Task: estimate the DFT-r2SCAN result for L1₁-ordered PtCu (under biaxial strain of +2% in the (0001) plane).
Answer: resistivity times mean free path, ρλ (along c) 18.31 10⁻¹⁶ Ω m² and mean in-plane stress, positive in tension 6.857 GPa

Task: estimate the DFT-r2SCAN result for AlB2-type HfB2 (space group P6/mmm).
Answer: resistivity times mean free path, ρλ (along c) 23.19 10⁻¹⁶ Ω m²

Q: What does DFT-PBEsol give for Ge2 Ta1 Ti1 (space group P4/mmm)?
A: The resistivity times mean free path, ρλ (along c) is 9.037 10⁻¹⁶ Ω m².

Task: estimate the DFT-PBEsol result for Ni2Ga3 (space group P-3m1) (-1% biaxial strain in the (0001) plane).
Answer: resistivity times mean free path, ρλ (along c) 17.99 10⁻¹⁶ Ω m² and mean in-plane stress, positive in tension -3.142 GPa

Task: estimate the DFT-r2SCAN result for LaRu2P2 (space group I4/mmm).
Answer: resistivity times mean free path, ρλ (along c) 9.103 10⁻¹⁶ Ω m²

Q: What does AM05 give for hcp Re (under biaxial strain of +1.2% in the (0001) plane)?
A: The resistivity times mean free path, ρλ (along c) is 4.535 10⁻¹⁶ Ω m², the energy relative to the unstrained cell is 9.600 meV/atom and the mean in-plane stress, positive in tension is 8.656 GPa.

Q: What does DFT-PBEsol give for B2 Zr1 (space group P6/mmm) (lattice fixed to that of TaB2)?
A: The resistivity times mean free path, ρλ (along c) is 26.25 10⁻¹⁶ Ω m².

Q: What does DFT-PBEsol give for CuAl2-type CuIn2 (space group I4/mcm)?
A: The resistivity times mean free path, ρλ (along c) is 7.464 10⁻¹⁶ Ω m².

Task: estimate the DFT-PBEsol result for CsCl-type IrAl (under biaxial strain of -1% in the (001) plane).
Answer: resistivity times mean free path, ρλ (along c) 14.20 10⁻¹⁶ Ω m², energy relative to the unstrained cell 2.686 meV/atom and mean in-plane stress, positive in tension -2.425 GPa